Computed values

With r2SCAN, we obtain for a Ga atom (neighbours O at 1.85, 1.92, 1.93, 1.93 and 2.07 Å; nearest metal Ga at 2.88 Å; 2.37 Å from the defect) at interstitial H (charge +1; as a hydroxyl; nearest metals Zn at 2.4 Å, Ga at 2.4 Å, Ga at 2.5 Å, Zn at 2.6 Å and Ga at 2.7 Å) in amorphous GaZnO_x (Ga/Zn = 2/1) (remark: not checked against measurements; a learned potential made the glass; without the cell's charged background, about 0.2 eV higher per unit of positive charge; with the core hole its sign may differ) an initial-state Ga 1s core-level binding energy shift relative to the Ga average in the defect-free film of -0.06 eV and a defect-induced initial-state shift in the Ga 1s binding energy of the same atom of 0.55 eV. With r2SCAN, we obtain for a Ga atom (bonded to 4 O; to 5 O without the defect; 3.98 Å from the defect) at an O vacancy (charge +2; the missing O was bonded to 3 Ga; nearest metals Ga at 2.4 Å, Ga at 2.5 Å, Ga at 2.7 Å, Ga at 3.1 Å and Ga at 3.7 Å) in glassy Ga2O3 (remark: not checked against measurements; a learned potential made the glass; includes a lasting rearrangement of the glass; without the cell's charged background, about 0.2 eV higher per unit of positive charge; with the core hole its sign may differ) an initial-state Ga 1s core-level binding energy shift relative to the Ga average in the defect-free film of 0.30 eV and a defect-induced initial-state shift in the Ga 1s binding energy of the same atom of 0.12 eV. Calculations on a Ga atom (bonded to 5 O; 3.13 Å from the defect) at an O vacancy holding one H (charge +1; as H on metal; the missing O was bonded to 3 Ga; nearest metals Ga at 1.9 Å, Ga at 2.0 Å, Ga at 2.3 Å, Ga at 3.4 Å and Ga at 3.4 Å) in amorphous Ga-Zn oxide (Ga:Zn = 5:1) with r2SCAN (remark: not checked against measurements; a learned potential made the glass; without the cell's charged background, about 0.2 eV higher per unit of positive charge; with the core hole its sign may differ) yield an initial-state Ga 1s core-level binding energy shift relative to the Ga average in the defect-free film of 0.16 eV and a defect-induced initial-state shift in the Ga 1s binding energy of the same atom of 0.07 eV. Calculations on a Ga atom (bonded to 4 O; 3.28 Å from the defect) at interstitial H (charge +1; as a hydroxyl; nearest metals Ga at 2.2 Å, Ga at 2.5 Å, In at 2.6 Å, Ga at 2.8 Å and Ga at 3.0 Å) in amorphous In-Ga oxide (In:Ga = 1:5) with r2SCAN (remark: not checked against measurements; a learned potential made the glass; without the cell's charged background, about 0.2 eV higher per unit of positive charge; with the core hole its sign may differ) yield an initial-state Ga 1s core-level binding energy shift relative to the Ga average in the defect-free film of 0.50 eV and a defect-induced initial-state shift in the Ga 1s binding energy of the same atom of 0.11 eV. With r2SCAN, we obtain for a Ga atom (bonded to 4 O; 3.90 Å from the defect) at an O vacancy (charge +2; the missing O was bonded to 2 In, 1 Ga and 1 Zn; nearest metals In at 2.3 Å, In at 2.3 Å, Ga at 2.3 Å, Zn at 2.4 Å and Ga at 3.6 Å) in amorphous In-Ga-Zn oxide (In:Ga:Zn = 3:2:1) (remark: not checked against measurements; a learned potential made the glass; includes a lasting rearrangement of the glass; without the cell's charged background, about 0.2 eV higher per unit of positive charge; with the core hole its sign may differ) an initial-state Ga 1s core-level binding energy shift relative to the Ga average in the defect-free film of 0.01 eV and a defect-induced initial-state shift in the Ga 1s binding energy of the same atom of -0.04 eV. Calculations on a Ga atom (bonded to 4 O; to 5 O without the defect; 2.50 Å from the defect) at interstitial H (charge -1; as a hydroxyl; nearest metals Ga at 2.5 Å, Ga at 2.5 Å, Ga at 2.7 Å, Ga at 2.9 Å and Zn at 2.9 Å) in amorphous 1:4:1 indium-gallium-zinc oxide with r2SCAN (remark: not checked against measurements; a learned potential made the glass; metals trap two of the electrons, and in HSE06 such forms are almost never as stable as charge +1; includes a lasting rearrangement of the glass; without the cell's charged background, about 0.2 eV higher per unit of positive charge; with the core hole its sign may differ) yield an initial-state Ga 1s core-level binding energy shift relative to the Ga average in the defect-free film of 0.07 eV and a defect-induced initial-state shift in the Ga 1s binding energy of the same atom of 0.10 eV. With r2SCAN, we obtain for a Ga atom (bonded to 4 O; 2.77 Å from the defect) at an O vacancy with one H 2.1 Å away (charge -1; as H on metal; the missing O was bonded to 3 Ga; the metals nearest to the vacant site are Ga at 1.7 Å, In at 1.7 Å, Ga at 2.7 Å, Ga at 3.3 Å and Ga at 3.4 Å) in amorphous InGaO_x (In/Ga = 1/1) (remark: not checked against measurements; a learned potential made the glass; metals trap two of the electrons, and in HSE06 such forms are almost never as stable as charge +1; includes a lasting rearrangement of the glass; without the cell's charged background, about 0.2 eV higher per unit of positive charge; with the core hole its sign may differ) an initial-state Ga 1s core-level binding energy shift relative to the Ga average in the defect-free film of 0.21 eV and a defect-induced initial-state shift in the Ga 1s binding energy of the same atom of -0.10 eV.